DFT results

## cubic RuSi(100)/cubic Ge(111) junction
r²SCAN+rVV10 with HSE06 band edges results
VBO (RuSi relative to Ge): 0.01 eV
CBO (RuSi relative to Ge): 0.04 eV

## tetragonal Ga2AsP(100) [zincblende (110)]/cubic MgAl2O4(110) junction
r²SCAN+rVV10 with HSE06 band edges results
VBO (Ga2AsP relative to MgAl2O4): 3.86 eV
CBO (Ga2AsP relative to MgAl2O4): -1.65 eV

## R-3c InF3(10-11) on I-42d CuBS2(101)
r²SCAN+rVV10 with HSE06 band edges results
VBO (InF3 relative to CuBS2): -5.32 eV
CBO (InF3 relative to CuBS2): -1.62 eV

## orthorhombic Gd3GaO6(110)/monoclinic Ta2O5(100) junction
r²SCAN+rVV10 with HSE06 band edges results
remark: 4f levels left out
VBO (Gd3GaO6 relative to Ta2O5): 1.23 eV
CBO (Gd3GaO6 relative to Ta2O5): 1.87 eV